Task: estimate the LAK on r2SCAN geometries result for an In atom (neighbours O at 2.02, 2.09, 2.10, 2.11 and 2.48 Å; nearest metal Ga at 3.13 Å; 5.6 Å from the defect) at an O vacancy holding one H (charge 0; as H on metal; the missing O was bonded to 1 In, 2 Ga and 1 Zn; nearest metals Ga at 1.9 Å, Zn at 2.1 Å, Ga at 2.5 Å, In at 2.7 Å and Ga at 3.3 Å) in amorphous In-Ga-Zn oxide (In:Ga:Zn = 2:3:1) (remark: not checked against measurements; a learned potential made the glass; it may ionize in a larger cell; the isotropic part lacks core polarization; this form is never the stable one in HSE06).
Answer: Fermi contact term for ¹¹⁵In 166 MHz, principal ¹¹⁵In hyperfine coupling constant of least magnitude 162 MHz, ¹¹⁵In hyperfine coupling tensor principal component (intermediate in magnitude) 162 MHz and ¹¹⁵In A-tensor principal value (largest by absolute value) 174 MHz

Q: What does HSE06 on r2SCAN geometries give for an In atom (neighbours O at 2.06, 2.10, 2.12, 2.15, 2.21 and 2.55 Å; nearest metal Zn at 2.92 Å; 7.58 Å from the defect) at an O vacancy holding one H (charge 0; as H on metal; the missing O was bonded to 3 In and 1 Ga; nearest metals Ga at 1.8 Å, In at 2.3 Å, In at 2.5 Å, In at 2.8 Å and In at 3.5 Å) in amorphous oxide with a metal composition of In:Ga:Zn = 10:1:1 (remark: not checked against measurements; a learned potential made the glass; it may ionize in a larger cell; this method's Ga and In couplings were 30 to 70% too small in two measured radicals; the isotropic part lacks core polarization; this form is never the stable one in HSE06)?
A: The Fermi contact term for ¹¹⁵In is 40.9 MHz, the principal ¹¹⁵In hyperfine coupling constant of least magnitude is 40.2 MHz, the ¹¹⁵In hyperfine coupling tensor principal component (intermediate in magnitude) is 40.3 MHz and the ¹¹⁵In A-tensor principal value (largest by absolute value) is 42.2 MHz.

Task: estimate the LAK on r2SCAN geometries result for an In atom (neighbours O at 2.07, 2.08, 2.15 and 2.26 Å; nearest metal Ga at 2.93 Å; 2.93 Å from the defect) at an O vacancy holding one H (charge 0; as H on metal; the missing O was bonded to 4 In; nearest metals In at 2.1 Å, In at 2.1 Å, In at 2.1 Å, In at 2.6 Å and In at 2.9 Å) in amorphous oxide with a metal composition of In:Ga:Zn = 3:2:1 (remark: not checked against measurements; a learned potential made the glass; it may ionize in a larger cell; the isotropic part lacks core polarization; this form is never the stable one in HSE06).
Answer: Fermi contact term for ¹¹⁵In 1942 MHz, principal ¹¹⁵In hyperfine coupling constant of least magnitude 1856 MHz, ¹¹⁵In hyperfine coupling tensor principal component (intermediate in magnitude) 1860 MHz and ¹¹⁵In A-tensor principal value (largest by absolute value) 2110 MHz

Task: estimate the r2SCAN result for an In atom (neighbours O at 2.09, 2.12, 2.13, 2.16 and 2.26 Å; H at 2.34 Å; nearest metal Ga at 3.02 Å; 2.34 Å from the defect) at an O vacancy holding one H (charge 0; as H on metal; the missing O was bonded to 2 In, 1 Ga and 1 Zn; nearest metals Ga at 1.8 Å, In at 2.0 Å, In at 2.5 Å, Zn at 2.6 Å and In at 3.2 Å) in low-density a-InGaZnO4 model with ρ = 5.53 g·cm⁻³ (remark: not checked against measurements; a learned potential made the glass; this method's Ga and In couplings were 30 to 70% too small in two measured radicals; the isotropic part lacks core polarization; this form is never the stable one in HSE06).
Answer: Fermi contact term for ¹¹⁵In 78.5 MHz, principal ¹¹⁵In hyperfine coupling constant of least magnitude 73.8 MHz, ¹¹⁵In hyperfine coupling tensor principal component (intermediate in magnitude) 74.0 MHz and ¹¹⁵In A-tensor principal value (largest by absolute value) 87.6 MHz